[r2SCAN] HfCuGeSi [P4/nmm], neutral Hf_i, 32-atom cell, from the pure elements (remark: doubtful): energy of formation = 3.27 eV